Simulation summary

Compound, Symmetry, System, Functional, Remark, Surface energy σ [J m⁻²]
CuGaAlO2(PO4), Cc, (010) surface, r²SCAN, -, 0.62
(310)-oriented NaSr₃O₃F surface, I4̄3m, -, GGA-PBEsol, -, 0.61
(100)-oriented ZnPd₃F₈ surface, Cmmm, -, r2SCAN+rVV10, -, 0.71
LiCaAlN2, P2/m, (201) surface, r²SCAN, -, 0.94
(100)-oriented SbO₂F surface, P2₁/c, -, r²SCAN, -, 0.04
KB3SeO7, P21/c, (120) surface, r²SCAN, may be polar, 0.44
(331)-oriented XA-type Fe₂CoSi surface, -, -, r²SCAN, -, 2.46
ZrSi, Fm-3m, (100) surface, r²SCAN, -, 1.07
(110)-oriented SrLa₂Y₂Al₂SiO₁₂ surface, I4₁/acd, -, r²SCAN, perhaps lowered by a distortion, 1.92
(001)-oriented Cs₅Ge₃ surface, C2, -, r²SCAN, -, 0.09
(102)-oriented ZnGa₂SnN₄ surface, I4̄2m, -, r²SCAN, -, 1.86
(0001)-oriented RbPa₃O₈ surface, P3̄m1, -, r2SCAN+rVV10, -, 0.11